Computed values

* In2GaN3 (space group P-3m1, #164): DFT (PBE) volume 11.9 A^3/atom